1. Ca3Au8Si3 in P-1, neutral Au vacancy (site 2 of 4), 28-atom cell: PBEsol mean outward shift of the defect site's first shell of neighbours -0.032 Å, largest shift of a host atom 0.276 Å
2. ordered Ta0.5Nb1.5Ru in Amm2, orthorhombic: vdW-DF3-opt2 energy of mixing from Ta2Ru and Nb2Ru in the I4/mmm structure -1.927 meV/atom
3. Zn5Te2SSe2 in P1, triclinic: PBEsol electron effective mass 0.10 m_e
4. Y4BiTe3(100) in I4/mmm, tetragonal, slab thickness = 15.3 Å: HSE12s density of states within about 0.2 eV of the Fermi level 0.417 states/eV per atom
5. Co3Si4 in C2/m, monoclinic: r²SCAN formation energy -0.22 eV/atom
6. NbPd2, (110) film, about 9 Å thick, with Ti for the outermost Nb: PBEsol density of states within about 0.2 eV of the Fermi level 0.732 states/eV per atom
7. HfTi2C2N in I4mm, tetragonal, neutral carbon vacancy defect (next to 4 Hf and 2 Ti), 30-atom host supercell, chemical potentials taken from the elemental phases: HSE06 (remark: doubtful: it includes the strain energy of another functional's geometry) formation energy 0.80 eV
8. SrCu2As2, (100)-oriented film, thickness: approx. 11 Å, indexing: ordered cell, substitution: Ag for outermost Cu: TASK density of states within about 0.2 eV of the Fermi level 0.294 states/eV per atom